Computed values

When adsorbed HCHO on the Ni-terminated (100) surface of δ-Ni₂Si (axis convention b < a < c) is calculated with r²SCAN+rVV10//rev-vdW-DF2 (remark: the same calculation in rev-vdW-DF2 missed its lab check on binding energies), the ΔG of adsorption at 200 °C and a pressure of 10 Pa, harmonic adsorbate model is -0.04 eV, the ΔG of adsorption at 300 °C and a pressure of 10 Pa, harmonic adsorbate model is 0.21 eV and the ΔG of adsorption at 400 °C and a pressure of 10 Pa, harmonic adsorbate model is 0.46 eV. When SiF₂(ads) on Mo(111) is calculated with optB88-vdW//rev-vdW-DF2 (remark: the same calculation in rev-vdW-DF2 missed its lab check on binding energies), the ΔG of adsorption at 200 °C and a pressure of 10 Pa, harmonic adsorbate model is -1.58 eV, the ΔG of adsorption at 300 °C and a pressure of 10 Pa, harmonic adsorbate model is -1.32 eV and the ΔG of adsorption at 400 °C and a pressure of 10 Pa, harmonic adsorbate model is -1.06 eV. We ran rev-vdW-DF2 on AlHCl₂* on Al/Ni-terminated NiAl(110) (remark: this method missed its lab check on binding energies) and found that its ΔG of adsorption at 200 °C and a pressure of 10 Pa, harmonic adsorbate model is -0.65 eV, its ΔG of adsorption at 300 °C and a pressure of 10 Pa, harmonic adsorbate model is -0.39 eV and its ΔG of adsorption at 400 °C and a pressure of 10 Pa, harmonic adsorbate model is -0.14 eV. When Al(N(CH3)2)2(CH3) adsorbed on Al-terminated Al3Ta(110) is calculated with RPBE//rev-vdW-DF2 (remark: the same calculation in rev-vdW-DF2 missed its lab check on binding energies), the ΔG of adsorption at 200 °C and a pressure of 10 Pa, harmonic adsorbate model is 0.34 eV, the ΔG of adsorption at 300 °C and a pressure of 10 Pa, harmonic adsorbate model is 0.67 eV and the ΔG of adsorption at 400 °C and a pressure of 10 Pa, harmonic adsorbate model is 1.01 eV. When Mo(CO)₆* on Si-terminated t-MoSi₂(112) is calculated with r²SCAN+rVV10//rev-vdW-DF2 (remark: the same calculation in rev-vdW-DF2 missed its lab check on binding energies; some starts fell apart, so it may be short-lived), the ΔG of adsorption at 200 °C and a pressure of 10 Pa, harmonic adsorbate model is 0.78 eV, the ΔG of adsorption at 300 °C and a pressure of 10 Pa, harmonic adsorbate model is 1.07 eV and the ΔG of adsorption at 400 °C and a pressure of 10 Pa, harmonic adsorbate model is 1.36 eV. When MoO₂Cl₂ adspecies on the Si termination of Mo₅Si₃(110) is calculated with optB88-vdW//rev-vdW-DF2 (remark: the same calculation in rev-vdW-DF2 missed its lab check on binding energies), the ΔG of adsorption at 200 °C and a pressure of 10 Pa, harmonic adsorbate model is -1.05 eV, the ΔG of adsorption at 300 °C and a pressure of 10 Pa, harmonic adsorbate model is -0.75 eV and the ΔG of adsorption at 400 °C and a pressure of 10 Pa, harmonic adsorbate model is -0.45 eV. When cyclo[CH(SiCl3)CHCHCHCH] adsorbed on Si-terminated ZrSi2(021) (axes c < a < b) is calculated with r²SCAN+rVV10//rev-vdW-DF2 (remark: the same calculation in rev-vdW-DF2 missed its lab check on binding energies), the ΔG of adsorption at 200 °C and a pressure of 10 Pa, harmonic adsorbate model is -0.18 eV, the ΔG of adsorption at 300 °C and a pressure of 10 Pa, harmonic adsorbate model is 0.12 eV and the ΔG of adsorption at 400 °C and a pressure of 10 Pa, harmonic adsorbate model is 0.43 eV. When Rh(CH₂CHCH₂)(CO)₂ on Si-terminated MnP-type RhSi(011), axes b < a < c is calculated with rev-vdW-DF2 (remark: this method missed its lab check on binding energies), the ΔG of adsorption at 200 °C and a pressure of 10 Pa, harmonic adsorbate model is -1.28 eV, the ΔG of adsorption at 300 °C and a pressure of 10 Pa, harmonic adsorbate model is -0.96 eV and the ΔG of adsorption at 400 °C and a pressure of 10 Pa, harmonic adsorbate model is -0.65 eV. We ran rev-vdW-DF2 on Rh(CH₂CHCH₂)₃* on Al/Rh-terminated RhAl(110) (remark: this method missed its lab check on binding energies) and found that its ΔG of adsorption at 200 °C and a pressure of 10 Pa, harmonic adsorbate model is 0.52 eV, its ΔG of adsorption at 300 °C and a pressure of 10 Pa, harmonic adsorbate model is 0.79 eV and its ΔG of adsorption at 400 °C and a pressure of 10 Pa, harmonic adsorbate model is 1.06 eV. We ran optB88-vdW//rev-vdW-DF2 on tmeda adsorbed on Ni(111) (tmeda: tetramethylethylenediamine) (remark: the same calculation in rev-vdW-DF2 missed its lab check on binding energies) and found that its ΔG of adsorption at 200 °C and a pressure of 10 Pa, harmonic adsorbate model is -0.22 eV, its ΔG of adsorption at 300 °C and a pressure of 10 Pa, harmonic adsorbate model is 0.08 eV and its ΔG of adsorption at 400 °C and a pressure of 10 Pa, harmonic adsorbate model is 0.38 eV. When CH₃ adspecies on the Si termination of NbSi₂(101̄2) is calculated with rev-vdW-DF2 (remark: this method missed its lab check on binding energies), the ΔG of adsorption at 200 °C and a pressure of 10 Pa, harmonic adsorbate model is -1.28 eV, the ΔG of adsorption at 300 °C and a pressure of 10 Pa, harmonic adsorbate model is -1.03 eV and the ΔG of adsorption at 400 °C and a pressure of 10 Pa, harmonic adsorbate model is -0.79 eV. When SiH(CH₃)₃(ads) on Cu(111) is calculated with rev-vdW-DF2 (remark: this method missed its lab check on binding energies), the ΔG of adsorption at 200 °C and a pressure of 10 Pa, harmonic adsorbate model is 0.57 eV, the ΔG of adsorption at 300 °C and a pressure of 10 Pa, harmonic adsorbate model is 0.79 eV and the ΔG of adsorption at 400 °C and a pressure of 10 Pa, harmonic adsorbate model is 1.01 eV.